Simulation summary

Crystal; Space group; System; Method; Remark; Result
reaction ScCp2* → Sc(Cp)* + (Cp)* on Al/Sc-terminated Al3Sc(111); -; -; harmonic transition-state theory on r²SCAN+rVV10//rev-vdW-DF2; the same calculation in rev-vdW-DF2 missed its lab check on barriers; "log10(k_f/s⁻¹) at 200 °C 5.9; log10(k_f/s⁻¹) at 300 °C 7.2; log10(k_f/s⁻¹) at 400 °C 8.1; 300 °C reverse rate constant per site at unit coverages, log10(k/s⁻¹) 6.0"
Nb2SnC MAX phase; No. 194; -; r²SCAN + Boltzmann transport; this method missed its lab check; "ρ_a(295 K), phonon-limited 14.1 μΩ cm; ρ_c(295 K), phonon-limited 30.3 μΩ cm; direction-averaged phonon-limited resistivity at 295 K 17.1 μΩ cm"
wurtzite ZnO; P63mc; C on O's site, charge +1, spin 3/2, about C3v symmetry, nucleus: Zn with 4 O at 1.97 Å, 3.24 Å from the atom with the most spin; HSE06; "this charge is never the stable one; the isotropic part lacks core polarization"; "a_iso(⁶⁷Zn) -2.05 MHz; ⁶⁷Zn dipolar hyperfine coupling T (A∥ = a_iso + 2T) 0.11 MHz"
tetragonal GeO2; -; chlorine substituting for oxygen, chemical potentials referenced to the elemental phases; rev-vdW-DF2 with HSE06 band edges; "not converged with the cell's size; not checked against measurements"; "formation energy (E_F = E_g/2) 4.18 eV; preferred defect charge q with the electron chemical potential at mid-gap 1 e"
3C-SiC; -; interstitial tantalum atom, q = +3, n_def = 1 × 10²⁰ cm⁻³, no scattering by free carriers; PBEsol (partly with r²SCAN force constants) + T-matrix and Boltzmann transport; "the same calculation in r2SCAN missed its lab check on dopants that give free carriers; the defect's scattering is probably a little low; from a small supercell, whose images affect the defect strongly; rough, as a distortion around the defect is nearly unstable"; "defect contribution to the mean phonon scattering rate at 2 THz 17 ns⁻¹; defect contribution to the mean phonon scattering rate at 3 THz 280 ns⁻¹; defect contribution to the mean phonon scattering rate at 4 THz 370 ns⁻¹; defect contribution to the mean phonon scattering rate at 6 THz 160 ns⁻¹; defect contribution to the mean phonon scattering rate at 8 THz 200 ns⁻¹; defect contribution to the mean phonon scattering rate at 12 THz 190 ns⁻¹"
the gas-phase reaction GeCl4(NH2Me) → GeCl4 + MeNH2; -; -; ωB97M-V//PBE0-D3(BJ) in PySCF; not checked against measurements; bond-breaking enthalpy at 298 K 36.4 kJ/mol
amorphous In-Zn mixed oxide with a molar In-to-Zn ratio of 1:5; -; "O atom (bonded to 5 Zn; 3.92 Å from the defect) at an O vacancy holding one H (charge -1; as H on metal; the missing O was bonded to 4 Zn; nearest metals Zn at 1.8 Å, Zn at 1.9 Å, Zn at 2.1 Å, Zn at 2.7 Å and Zn at 3.1 Å)"; r2SCAN; "such values missed their lab check; a learned potential made the glass; it may ionize in a larger cell; metals trap two of the electrons, and in HSE06 such forms are almost never as stable as charge +1"; "¹⁷O quadrupole coupling C_Q (eQV_zz/h) -1.27 MHz; quadrupolar asymmetry 0.80"
Li5Ni3N3; No. 189; r2SCAN lattice parameters and atomic positions; PBEsol; -; "ballistic conductance per unit area across the (0001) plane 1.28 ×10¹⁵ S/m²; ballistic conductance per unit area across the (10-10) plane 0.121 ×10¹⁵ S/m²; ballistic conductance per unit area across the (11-20) plane 0.127 ×10¹⁵ S/m²; ballistic conductance per unit area across the (10-11) plane 1.09 ×10¹⁵ S/m²"